First-principles data

With PBE0-D3(BJ)//ωB97X-D3(BJ), we obtain for gaseous SnBr2I (name: dibromoiodotin) (remark: not checked against measurements; probably a little low, as the bonds to iodine come out too short) an EA (vertical) of 3.16 eV and a vertical detachment energy of the anion of 4.12 eV.